Relaxed structures from a DFT study of Sn(NMe2)4 adsorbed on bare Cu2O(111)

They can include metastable forms and reference structures, such as a clean host or a free molecule. Learned potentials proposed many of the starting structures, and made any amorphous part.

A slab (C8Cu64H24N4O32Sn), relaxed in r2SCAN+rVV10 with the first 48 atoms held:
133
Lattice="11.9648 0 0 -5.9824 10.3618 0 0 0 33" pbc="T T F"
O 3.5 1.739 5
O 9.482 1.739 5
O 0.509 6.92 5
O 6.491 6.92 5
Cu -1.04 2.603 5.627
Cu 4.942 2.603 5.627
Cu -4.031 7.784 5.627
Cu 1.951 7.784 5.627
Cu 3.378 0.077 5.687
Cu 9.361 0.077 5.687
Cu 2.124 2.662 5.716
Cu 8.107 2.662 5.716
Cu 0.387 5.258 5.687
Cu 6.369 5.258 5.687
Cu -0.867 7.843 5.716
Cu 5.116 7.843 5.716
O 0.505 3.472 6.111
O 6.487 3.472 6.111
O -2.486 8.653 6.111
O 3.496 8.653 6.111
Cu -2.011 4.684 6.224
Cu 3.971 4.684 6.224
Cu -5.002 9.865 6.224
Cu 0.98 9.865 6.224
O -0.15 0.395 7.472
O 5.833 0.395 7.472
O -3.141 5.576 7.472
O 2.841 5.576 7.472
Cu 0.05 3.676 7.914
Cu 6.032 3.676 7.914
Cu -2.941 8.857 7.914
Cu 3.041 8.857 7.914
Cu 1.334 1.229 8.211
Cu 4.325 1.218 8.158
Cu 7.316 1.229 8.211
Cu 10.307 1.218 8.158
Cu -1.658 6.41 8.211
Cu 1.334 6.399 8.158
Cu 4.325 6.41 8.211
Cu 7.316 6.399 8.158
Cu 2.772 3.872 8.253
Cu 8.754 3.872 8.253
Cu -0.219 9.053 8.253
Cu 5.763 9.053 8.253
O 2.842 2.11 8.836
O 8.824 2.11 8.836
O -0.149 7.291 8.836
O 5.833 7.291 8.836
O -0.285 3.83 9.747
O 5.676 3.8 9.742
O 2.688 9.164 9.719
O -3.124 8.888 9.766
Cu 1.231 4.767 10.287
Cu 4.294 9.89 10.313
Cu -0.185 2.08 10.356
Cu 4.226 4.773 10.382
Cu 2.706 7.449 10.424
Cu -4.608 9.762 10.439
Cu 5.666 2.111 10.535
Cu -1.778 4.647 10.489
Cu 7.156 4.66 10.481
Cu -3.195 7.174 10.473
Cu -1.695 9.82 10.504
Cu 1.2 9.961 10.498
Cu 2.687 1.987 10.65
Cu 8.605 2.212 10.658
Cu -0.109 7.168 10.651
Cu 5.648 7.329 10.651
O -0.123 0.326 10.96
O 2.719 5.689 10.966
O 8.677 5.468 11.197
O 5.694 0.4 11.275
Cu 10.87 0.695 12.532
O 2.514 1.844 12.474
O 8.385 2.38 12.487
O -0.035 7.033 12.478
O 5.498 7.432 12.474
Cu 2.316 4.754 12.562
Cu 2.703 0.032 12.71
Cu -1.661 7.902 12.659
Cu 7.213 8.075 12.699
Cu 6.782 3.202 12.847
Cu 5.35 5.608 12.777
Cu 1.339 8.249 12.753
Cu 4.064 8.532 12.83
Cu 3.936 2.952 12.871
Cu -0.141 5.24 12.905
Cu 8.507 0.611 12.954
Cu 1 2.745 12.989
Cu 10.061 2.983 12.954
Cu -3.332 5.813 13.02
Cu -0.637 10.359 13.063
O -3.176 8.704 13.448
O 5.282 3.953 13.507
O 2.594 9.289 13.55
O -0.395 3.629 13.691
N -3.35 6.179 14.895
H 6.654 7.011 14.914
N -1.026 10.083 14.921
H 3.128 0.828 14.975
H 0.653 7.35 14.998
H -5.104 9.218 15.098
H 4.599 1.801 15.176
H 8.83 4.113 15.301
H -1.619 5.023 15.343
H 6.726 5.277 15.252
Sn -2.276 8.173 15.333
H 0.963 9.423 15.308
C 4.125 0.842 15.422
C 7.233 6.235 15.419
H 6.661 0.779 15.577
C -2.677 5.067 15.595
C 0.24 10.14 15.685
H 0.482 5.819 15.864
C 0.455 6.916 15.982
C -4.903 9.501 16.135
H 1.065 0.242 16.179
H 4.015 0.789 16.509
H 7.237 6.457 16.493
N -0.798 7.388 16.526
H 1.294 7.196 16.637
N -3.646 8.96 16.6
H -2.789 5.164 16.679
H 6.219 9.14 16.744
H 0.065 9.949 16.749
H -0.948 5.673 17.773
C -1.095 6.763 17.797
C -3.306 9.428 17.925
H 2.564 0.159 18.012
H -2.125 6.953 18.106
H -2.274 9.184 18.18
H -0.434 7.163 18.581
H -3.958 8.979 18.69

A slab (C8Cu64H24N4O32Sn), relaxed in r2SCAN+rVV10 with the first 48 atoms held:
133
Lattice="11.9648 0 0 -5.9824 10.3618 0 0 0 33" pbc="T T F"
O 3.5 1.739 5
O 9.482 1.739 5
O 0.509 6.92 5
O 6.491 6.92 5
Cu -1.04 2.603 5.627
Cu 4.942 2.603 5.627
Cu -4.031 7.784 5.627
Cu 1.951 7.784 5.627
Cu 3.378 0.077 5.687
Cu 9.361 0.077 5.687
Cu 2.124 2.662 5.716
Cu 8.107 2.662 5.716
Cu 0.387 5.258 5.687
Cu 6.369 5.258 5.687
Cu -0.867 7.843 5.716
Cu 5.116 7.843 5.716
O 0.505 3.472 6.111
O 6.487 3.472 6.111
O -2.486 8.653 6.111
O 3.496 8.653 6.111
Cu -2.011 4.684 6.224
Cu 3.971 4.684 6.224
Cu -5.002 9.865 6.224
Cu 0.98 9.865 6.224
O -0.15 0.395 7.472
O 5.833 0.395 7.472
O -3.141 5.576 7.472
O 2.841 5.576 7.472
Cu 0.05 3.676 7.914
Cu 6.032 3.676 7.914
Cu -2.941 8.857 7.914
Cu 3.041 8.857 7.914
Cu 1.334 1.229 8.211
Cu 4.325 1.218 8.158
Cu 7.316 1.229 8.211
Cu 10.307 1.218 8.158
Cu -1.658 6.41 8.211
Cu 1.334 6.399 8.158
Cu 4.325 6.41 8.211
Cu 7.316 6.399 8.158
Cu 2.772 3.872 8.253
Cu 8.754 3.872 8.253
Cu -0.219 9.053 8.253
Cu 5.763 9.053 8.253
O 2.842 2.11 8.836
O 8.824 2.11 8.836
O -0.149 7.291 8.836
O 5.833 7.291 8.836
O 5.694 3.796 9.749
O -3.274 8.99 9.744
O 2.69 9.188 9.719
O -0.141 3.723 9.763
Cu 7.263 4.638 10.294
Cu 1.294 4.76 10.328
Cu -1.628 4.596 10.43
Cu 4.24 4.77 10.365
Cu -3.178 7.242 10.371
Cu 2.704 7.475 10.425
Cu -0.188 2.028 10.522
Cu 5.675 2.098 10.502
Cu -4.755 9.818 10.515
Cu -1.785 9.822 10.499
Cu 4.215 9.939 10.474
Cu 1.177 9.97 10.461
Cu 8.749 2.259 10.649
Cu 2.789 1.892 10.658
Cu -0.228 7.155 10.655
Cu 5.645 7.238 10.65
O -3.156 5.478 10.947
O 2.766 5.721 10.974
O 5.651 0.384 11.217
O 11.714 0.32 11.253
O 2.789 1.678 12.493
O 8.642 2.431 12.472
Cu 2.595 4.687 12.543
O -0.235 7.029 12.482
O 5.4 7.219 12.473
Cu 7.826 5.614 12.558
Cu 8.586 0.59 12.665
Cu 1.176 8.191 12.712
Cu 3.921 8.293 12.673
Cu -1.604 3.022 12.805
Cu 7.015 3.227 12.848
Cu -1.895 7.795 12.784
Cu 4.161 2.82 12.94
Cu 0.002 5.242 12.859
Cu 7.067 7.907 12.873
Cu -3.274 10.242 12.853
Cu 5.948 0.249 13.043
Cu 11.221 0.177 13.044
Cu 1.331 2.686 12.964
Cu 5.423 5.453 12.969
O 2.523 9.236 13.437
O -3.358 8.568 13.513
O -0.076 3.596 13.588
O 5.493 3.797 13.655
N 6.276 0.058 14.913
H 5.1 8.221 14.948
N 4.826 10.333 14.906
H 3.11 7.282 15.019
H 0.2 8.285 14.971
H 7.912 2.848 15.092
H -1.363 9.107 15.133
H -1.038 2.053 15.332
H 5.912 2.123 15.295
H 6.557 9.165 15.299
Sn 2.553 10.239 15.342
H 0.505 1.201 15.363
C 5.471 9.117 15.449
C -0.302 9.154 15.404
H 4.522 1.059 15.52
C -0.559 1.119 15.619
C 5.608 1.145 15.659
H 1.782 6.711 16.034
C 2.73 7.276 16.044
C 8.321 2.845 16.107
H 9.268 3.411 16.075
H 5.266 9.015 16.521
H -0.224 9.089 16.494
N 8.496 1.5 16.604
N 2.555 8.616 16.554
H 11.333 0.987 16.702
H 5.827 1.079 16.73
H 7.621 3.413 16.739
H 3.444 6.704 16.656
C 9.142 1.486 17.898
H 10.013 2.157 17.937
H 1.054 7.975 17.901
C 1.942 8.626 17.863
H 1.624 9.63 18.146
H 9.482 0.485 18.167
H 2.637 8.264 18.636
H 8.442 1.821 18.68

A slab (C8Cu64H24N4O32Sn), relaxed in r2SCAN+rVV10 with the first 48 atoms held:
133
Lattice="11.9648 0 0 -5.9824 10.3618 0 0 0 33" pbc="T T F"
O 3.5 1.739 5
O 9.482 1.739 5
O 0.509 6.92 5
O 6.491 6.92 5
Cu -1.04 2.603 5.627
Cu 4.942 2.603 5.627
Cu -4.031 7.784 5.627
Cu 1.951 7.784 5.627
Cu 3.378 0.077 5.687
Cu 9.361 0.077 5.687
Cu 2.124 2.662 5.716
Cu 8.107 2.662 5.716
Cu 0.387 5.258 5.687
Cu 6.369 5.258 5.687
Cu -0.867 7.843 5.716
Cu 5.116 7.843 5.716
O 0.505 3.472 6.111
O 6.487 3.472 6.111
O -2.486 8.653 6.111
O 3.496 8.653 6.111
Cu -2.011 4.684 6.224
Cu 3.971 4.684 6.224
Cu -5.002 9.865 6.224
Cu 0.98 9.865 6.224
O -0.15 0.395 7.472
O 5.833 0.395 7.472
O -3.141 5.576 7.472
O 2.841 5.576 7.472
Cu 0.05 3.676 7.914
Cu 6.032 3.676 7.914
Cu -2.941 8.857 7.914
Cu 3.041 8.857 7.914
Cu 1.334 1.229 8.211
Cu 4.325 1.218 8.158
Cu 7.316 1.229 8.211
Cu 10.307 1.218 8.158
Cu -1.658 6.41 8.211
Cu 1.334 6.399 8.158
Cu 4.325 6.41 8.211
Cu 7.316 6.399 8.158
Cu 2.772 3.872 8.253
Cu 8.754 3.872 8.253
Cu -0.219 9.053 8.253
Cu 5.763 9.053 8.253
O 2.842 2.11 8.836
O 8.824 2.11 8.836
O -0.149 7.291 8.836
O 5.833 7.291 8.836
O -0.27 3.941 9.73
O 2.757 9.104 9.735
O 5.746 3.683 9.761
O -3.234 8.835 9.755
Cu 4.284 4.664 10.343
Cu 1.256 4.807 10.336
Cu -4.679 9.849 10.325
Cu 4.281 9.976 10.343
Cu -0.216 2.216 10.401
Cu 2.786 7.383 10.413
Cu 5.732 1.963 10.465
Cu 7.224 4.527 10.51
Cu -1.772 4.684 10.544
Cu -3.259 7.136 10.534
Cu -1.765 9.699 10.506
Cu 1.24 9.844 10.504
Cu 2.722 1.849 10.643
Cu 5.724 7.063 10.644
Cu 8.869 2.046 10.656
Cu -0.175 7.269 10.668
O -0.158 0.461 10.949
O 2.815 5.624 10.948
O 5.683 0.255 11.198
O 8.655 5.425 11.288
O 2.585 1.574 12.462
O 8.934 1.981 12.484
Cu 2.785 4.571 12.508
O 5.588 6.755 12.453
O -0.132 7.254 12.504
Cu 5.809 9.711 12.483
Cu 7.208 2.67 12.655
Cu -1.492 2.978 12.74
Cu 9.006 0.167 12.815
Cu 5.463 4.95 12.808
Cu 0.013 5.444 12.825
Cu -1.811 7.949 12.82
Cu 1.447 8.152 12.799
Cu 4.106 2.522 12.906
Cu 1.262 2.753 12.916
Cu 7.117 7.693 12.915
Cu 4.246 7.903 12.918
Cu -3.532 10.131 12.858
Cu 5.764 0.426 13.039
Cu 8.219 5.052 13.058
O -0.066 3.784 13.519
O 5.65 3.283 13.581
O -3.368 8.479 13.572
O 2.911 8.894 13.559
N 5.784 0.706 14.923
N 7.884 4.714 14.914
H 3.781 1.431 15.04
H 9.731 2.087 14.957
H -2.031 4.167 15.145
H 6.009 5.721 15.082
H 7.44 6.758 15.272
H 0.144 9.008 15.251
H 1.608 9.998 15.275
H -2.024 10.052 15.294
Sn 6.759 2.738 15.38
H 3.857 3.621 15.377
C 4.418 0.665 15.49
C 7.021 5.769 15.494
H -2.402 5.859 15.482
C -2.769 4.831 15.592
C 0.559 9.974 15.565
H 9.671 0.543 15.809
C 9.583 1.634 15.941
C 4.121 3.894 16.402
N 8.316 2.024 16.519
H 4.056 4.994 16.47
H 4.445 0.841 16.572
H 10.418 1.959 16.579
H 6.955 5.665 16.581
H 9.111 4.598 16.659
H 0.476 10.032 16.654
N 5.434 3.41 16.759
H 3.347 3.481 17.065
H 8.293 0.266 17.713
C 8.08 1.343 17.774
H 7.048 1.461 18.108
C 5.848 3.881 18.062
H 6.91 3.698 18.234
H 5.676 4.964 18.175
H 8.732 1.757 18.56
H 5.286 3.384 18.867

A slab (C8Cu64H24N4O32Sn), relaxed in r2SCAN+rVV10 with the first 48 atoms held:
133
Lattice="11.9648 0 0 -5.9824 10.3618 0 0 0 33" pbc="T T F"
O 3.5 1.739 5
O 9.482 1.739 5
O 0.509 6.92 5
O 6.491 6.92 5
Cu -1.04 2.603 5.627
Cu 4.942 2.603 5.627
Cu -4.031 7.784 5.627
Cu 1.951 7.784 5.627
Cu 3.378 0.077 5.687
Cu 9.361 0.077 5.687
Cu 2.124 2.662 5.716
Cu 8.107 2.662 5.716
Cu 0.387 5.258 5.687
Cu 6.369 5.258 5.687
Cu -0.867 7.843 5.716
Cu 5.116 7.843 5.716
O 0.505 3.472 6.111
O 6.487 3.472 6.111
O -2.486 8.653 6.111
O 3.496 8.653 6.111
Cu -2.011 4.684 6.224
Cu 3.971 4.684 6.224
Cu -5.002 9.865 6.224
Cu 0.98 9.865 6.224
O -0.15 0.395 7.472
O 5.833 0.395 7.472
O -3.141 5.576 7.472
O 2.841 5.576 7.472
Cu 0.05 3.676 7.914
Cu 6.032 3.676 7.914
Cu -2.941 8.857 7.914
Cu 3.041 8.857 7.914
Cu 1.334 1.229 8.211
Cu 4.325 1.218 8.158
Cu 7.316 1.229 8.211
Cu 10.307 1.218 8.158
Cu -1.658 6.41 8.211
Cu 1.334 6.399 8.158
Cu 4.325 6.41 8.211
Cu 7.316 6.399 8.158
Cu 2.772 3.872 8.253
Cu 8.754 3.872 8.253
Cu -0.219 9.053 8.253
Cu 5.763 9.053 8.253
O 2.842 2.11 8.836
O 8.824 2.11 8.836
O -0.149 7.291 8.836
O 5.833 7.291 8.836
O 5.641 3.715 9.734
O 2.803 9.185 9.735
O -0.195 3.802 9.761
O -3.177 8.978 9.758
Cu -1.753 4.648 10.313
Cu 4.23 4.761 10.334
Cu 7.143 4.57 10.412
Cu 1.28 4.76 10.358
Cu -3.256 7.228 10.384
Cu 2.815 7.469 10.435
Cu 5.712 2.028 10.511
Cu -0.15 2.098 10.503
Cu -4.659 9.825 10.498
Cu -1.69 9.803 10.527
Cu 1.288 9.943 10.494
Cu 4.331 9.961 10.457
Cu 8.824 2.247 10.65
Cu 2.775 1.887 10.658
Cu 5.794 7.141 10.654
Cu -0.064 7.245 10.657
O 8.657 5.465 10.963
O 2.753 5.713 10.975
O -0.138 0.378 11.203
O 5.757 0.329 11.269
O 2.694 1.668 12.492
O 8.843 2.411 12.475
Cu 2.9 4.668 12.539
O 5.733 7.007 12.48
O 0.101 7.204 12.485
Cu -2.33 5.582 12.583
Cu 8.899 0.569 12.66
Cu 4.319 8.173 12.688
Cu 1.575 8.281 12.701
Cu 7.107 2.998 12.754
Cu 5.502 5.216 12.842
Cu 7.391 7.783 12.784
Cu -1.514 3.208 12.909
Cu -1.57 7.885 12.87
Cu -3.199 10.231 12.852
Cu 11.541 0.175 13.025
Cu 4.161 2.664 12.96
Cu 1.33 2.815 12.951
Cu 0.077 5.441 12.994
Cu 6.263 0.22 13.059
O 2.984 9.217 13.446
O -3.107 8.555 13.507
O 5.584 3.565 13.561
O 0.011 3.79 13.693
N 6.691 0.017 14.918
H 5.508 8.217 14.908
N 5.249 10.332 14.899
H 8.211 2.841 14.996
H 0.669 8.243 14.968
H 3.5 7.287 15.098
H -0.911 9.026 15.169
H -4.99 9.144 15.246
H 0.948 1.185 15.316
H 6.264 2.069 15.308
Sn 2.987 10.257 15.334
H -0.596 2.045 15.354
C 0.156 9.097 15.416
C 5.892 9.104 15.416
H 4.92 0.961 15.571
C -0.108 1.105 15.605
C 6.005 1.082 15.682
H 9.622 3.459 15.863
C 8.685 2.888 15.98
C 3.153 7.318 16.135
H 2.205 6.754 16.175
N 8.902 1.568 16.526
H 0.257 9.026 16.503
H 5.701 8.992 16.49
H 8.022 3.476 16.633
N 2.992 8.676 16.601
H -0.141 0.955 16.689
H 6.255 1.025 16.747
H 3.885 6.768 16.744
C 9.588 1.625 17.799
H 10.457 2.3 17.777
C 2.415 8.736 17.925
H 1.526 8.091 18.011
H 9.941 0.64 18.11
H 2.108 9.751 18.18
H 8.909 1.997 18.581
H 3.13 8.398 18.691

A slab (C8Cu64H24N4O32Sn), relaxed in r2SCAN+rVV10 with the first 48 atoms held:
133
Lattice="11.9648 0 0 -5.9824 10.3618 0 0 0 33" pbc="T T F"
O 3.5 1.739 5
O 9.482 1.739 5
O 0.509 6.92 5
O 6.491 6.92 5
Cu -1.04 2.603 5.627
Cu 4.942 2.603 5.627
Cu -4.031 7.784 5.627
Cu 1.951 7.784 5.627
Cu 3.378 0.077 5.687
Cu 9.361 0.077 5.687
Cu 2.124 2.662 5.716
Cu 8.107 2.662 5.716
Cu 0.387 5.258 5.687
Cu 6.369 5.258 5.687
Cu -0.867 7.843 5.716
Cu 5.116 7.843 5.716
O 0.505 3.472 6.111
O 6.487 3.472 6.111
O -2.486 8.653 6.111
O 3.496 8.653 6.111
Cu -2.011 4.684 6.224
Cu 3.971 4.684 6.224
Cu -5.002 9.865 6.224
Cu 0.98 9.865 6.224
O -0.15 0.395 7.472
O 5.833 0.395 7.472
O -3.141 5.576 7.472
O 2.841 5.576 7.472
Cu 0.05 3.676 7.914
Cu 6.032 3.676 7.914
Cu -2.941 8.857 7.914
Cu 3.041 8.857 7.914
Cu 1.334 1.229 8.211
Cu 4.325 1.218 8.158
Cu 7.316 1.229 8.211
Cu 10.307 1.218 8.158
Cu -1.658 6.41 8.211
Cu 1.334 6.399 8.158
Cu 4.325 6.41 8.211
Cu 7.316 6.399 8.158
Cu 2.772 3.872 8.253
Cu 8.754 3.872 8.253
Cu -0.219 9.053 8.253
Cu 5.763 9.053 8.253
O 2.842 2.11 8.836
O 8.824 2.11 8.836
O -0.149 7.291 8.836
O 5.833 7.291 8.836
O 5.673 3.76 9.739
O -0.21 3.952 9.739
O -3.24 9.018 9.747
O 2.816 8.912 9.762
Cu -4.742 9.962 10.299
Cu 5.718 2.031 10.395
Cu -0.207 2.233 10.432
Cu 7.167 4.649 10.375
Cu -1.771 4.741 10.362
Cu -3.269 7.287 10.386
Cu -1.704 9.829 10.393
Cu 1.349 9.82 10.439
Cu 4.262 9.899 10.382
Cu 4.227 4.641 10.492
Cu 1.305 4.706 10.51
Cu 2.73 1.915 10.647
Cu 2.835 7.22 10.559
Cu 8.738 2.225 10.661
Cu 5.789 7.118 10.661
Cu -0.055 7.274 10.667
O 5.801 0.305 11.049
O -0.255 0.485 11.005
O 8.641 5.557 11.01
O 2.793 5.501 11.296
O 2.645 1.679 12.469
O 8.717 2.305 12.486
O 5.807 6.943 12.502
O 0.006 7.306 12.512
Cu 6.168 9.865 12.558
Cu 4.251 2.557 12.741
Cu 1.225 2.836 12.739
Cu 5.772 5.097 12.691
Cu 8.908 0.493 12.779
Cu -2.582 5.467 12.765
Cu 4.405 8.13 12.787
Cu 1.535 8.309 12.78
Cu 5.41 0.075 12.856
Cu -1.629 3.14 12.862
Cu -0.104 5.513 12.916
Cu -1.661 7.948 12.95
Cu -3.284 10.254 12.922
Cu 7.356 7.822 12.962
Cu 3.161 4.991 13.052
O 5.738 3.397 13.438
O 3.029 9.148 13.364
O -0.083 3.818 13.513
Cu 7.942 3.561 13.655
O -3.166 8.613 13.691
H 6.585 1.163 14.391
H -0.812 10.28 14.507
H 7.054 6.333 14.907
N 3.48 4.81 14.956
C 5.827 0.721 15.053
H 2.54 6.706 15.116
H 2.332 3.043 15.202
H 4.305 6.765 15.153
N 7.475 4.305 15.367
H 1.414 4.538 15.363
H -3.243 6.022 15.403
Sn 5.334 3.718 15.487
C 3.435 6.193 15.488
C 2.371 4.061 15.594
C 7.677 5.747 15.59
N 4.991 1.691 15.659
H 6.353 0.064 15.764
H 3.223 0.55 15.802
H 8.082 2.498 16.299
H 9.294 3.79 16.314
C 3.936 1.089 16.448
C 8.224 3.576 16.408
H 7.431 6.026 16.62
H 3.392 6.192 16.581
H 2.51 4.031 16.682
H 3.389 1.844 17.01
H 4.335 0.359 17.169
H 7.892 3.874 17.41
H 5.269 6.202 17.409
N 5.17 4.092 17.532
H 5.584 2.085 18.018
C 5.327 5.396 18.139
C 5.473 3.057 18.497
H 6.299 5.495 18.655
H 4.55 5.581 18.898
H 6.411 3.266 19.04
H 4.679 2.971 19.256

The free adsorbate (C8H24N4Sn), relaxed in r2SCAN+rVV10:
37
C8H24N4Sn
Sn 0.073 -0.025 -0.01
C 1.098 2.739 -0.572
N 0.878 1.435 -1.162
C 0.65 1.49 -2.589
H 1.97 3.223 -1.034
H 1.304 2.65 0.497
H 0.243 3.423 -0.696
H 0.466 0.49 -2.983
H 1.535 1.896 -3.098
H -0.204 2.131 -2.867
C -2.063 -0.771 -2.036
N -0.917 -1.247 -1.292
C -1.012 -2.654 -0.958
H -1.981 0.3 -2.234
H -3.02 -0.947 -1.518
H -2.127 -1.282 -3.007
H -1.074 -3.257 -1.874
H -0.124 -2.976 -0.41
H -1.897 -2.896 -0.346
C -0.426 1.303 2.655
N -1.055 0.556 1.584
C -2.422 0.972 1.348
H -0.95 1.116 3.602
H 0.612 0.988 2.781
H -0.436 2.393 2.489
H -3.025 0.815 2.252
H -2.871 0.381 0.548
H -2.515 2.038 1.079
C 2.822 -1.236 0.156
N 1.618 -0.942 0.902
C 1.387 -1.858 1.998
H 2.954 -0.512 -0.65
H 2.818 -2.247 -0.283
H 3.702 -1.172 0.811
H 0.45 -1.62 2.505
H 2.198 -1.784 2.736
H 1.342 -2.911 1.675

A slab (C8Cu64H24N4O32Sn), relaxed in r2SCAN+rVV10 with the first 48 atoms held:
133
Lattice="11.9648 0 0 -5.9824 10.3618 0 0 0 33" pbc="T T F"
O 3.5 1.739 5
O 9.482 1.739 5
O 0.509 6.92 5
O 6.491 6.92 5
Cu -1.04 2.603 5.627
Cu 4.942 2.603 5.627
Cu -4.031 7.784 5.627
Cu 1.951 7.784 5.627
Cu 3.378 0.077 5.687
Cu 9.361 0.077 5.687
Cu 2.124 2.662 5.716
Cu 8.107 2.662 5.716
Cu 0.387 5.258 5.687
Cu 6.369 5.258 5.687
Cu -0.867 7.843 5.716
Cu 5.116 7.843 5.716
O 0.505 3.472 6.111
O 6.487 3.472 6.111
O -2.486 8.653 6.111
O 3.496 8.653 6.111
Cu -2.011 4.684 6.224
Cu 3.971 4.684 6.224
Cu -5.002 9.865 6.224
Cu 0.98 9.865 6.224
O -0.15 0.395 7.472
O 5.833 0.395 7.472
O -3.141 5.576 7.472
O 2.841 5.576 7.472
Cu 0.05 3.676 7.914
Cu 6.032 3.676 7.914
Cu -2.941 8.857 7.914
Cu 3.041 8.857 7.914
Cu 1.334 1.229 8.211
Cu 4.325 1.218 8.158
Cu 7.316 1.229 8.211
Cu 10.307 1.218 8.158
Cu -1.658 6.41 8.211
Cu 1.334 6.399 8.158
Cu 4.325 6.41 8.211
Cu 7.316 6.399 8.158
Cu 2.772 3.872 8.253
Cu 8.754 3.872 8.253
Cu -0.219 9.053 8.253
Cu 5.763 9.053 8.253
O 2.842 2.11 8.836
O 8.824 2.11 8.836
O -0.149 7.291 8.836
O 5.833 7.291 8.836
O -3.282 8.986 9.743
O 2.697 9.185 9.721
O -0.144 3.72 9.762
O 5.698 3.795 9.75
Cu 7.267 4.64 10.291
Cu 1.294 4.754 10.327
Cu -1.631 4.591 10.433
Cu 4.243 4.767 10.365
Cu -3.181 7.24 10.374
Cu 2.71 7.471 10.427
Cu -0.189 2.024 10.52
Cu 5.677 2.095 10.5
Cu -4.758 9.817 10.522
Cu -1.79 9.817 10.491
Cu 4.218 9.936 10.482
Cu 1.182 9.966 10.457
Cu 8.728 2.254 10.647
Cu 2.802 1.894 10.659
Cu -0.227 7.147 10.654
Cu 5.642 7.237 10.65
O -3.156 5.476 10.955
O 2.766 5.716 10.971
O 5.649 0.376 11.206
O 11.713 0.321 11.265
O 2.816 1.679 12.495
O 8.624 2.422 12.471
Cu 2.609 4.683 12.542
O -0.231 7.017 12.481
O 5.396 7.214 12.472
Cu 7.813 5.596 12.561
Cu 8.567 0.58 12.66
Cu 1.184 8.181 12.696
Cu 3.924 8.29 12.692
Cu -1.603 3.003 12.759
Cu 0.003 5.226 12.842
Cu -1.888 7.797 12.775
Cu -3.259 10.241 12.847
Cu 7.017 3.22 12.903
Cu 7.065 7.899 12.867
Cu 5.929 0.184 13.029
Cu 1.348 2.676 12.955
Cu 4.178 2.828 12.957
Cu 5.418 5.453 12.993
Cu 11.206 0.22 13.056
O 2.52 9.228 13.445
O -3.358 8.563 13.498
O -0.077 3.574 13.558
O 5.497 3.805 13.696
N 10.78 0.018 14.916
H -0.015 8.233 14.912
N 0.257 10.345 14.903
H 9.259 2.842 15.011
H 4.834 8.243 14.966
H 1.99 7.293 15.082
H 6.416 9.024 15.165
H 4.567 1.21 15.323
H -0.752 2.069 15.305
H -1.475 9.168 15.253
Sn 2.521 10.258 15.336
H 6.117 2.059 15.36
C -0.393 9.121 15.421
C 5.349 9.097 15.413
H 0.59 0.958 15.565
C 5.623 1.122 15.611
C -0.495 1.082 15.678
H 7.859 3.46 15.895
C 8.795 2.884 16
C 2.341 7.316 16.118
H 3.286 6.746 16.151
N 8.577 1.561 16.54
H -0.2 9.008 16.494
H 5.25 9.027 16.5
N 2.512 8.67 16.593
H 5.656 0.972 16.694
H 11.222 1.024 16.744
H 9.466 3.465 16.651
H 1.608 6.765 16.726
C 7.896 1.612 17.815
H 7.028 2.288 17.801
C 3.094 8.716 17.915
H 3.979 8.065 17.992
H 7.543 0.625 18.122
H 3.407 9.727 18.177
H 8.579 1.978 18.597
H 2.38 8.374 18.681
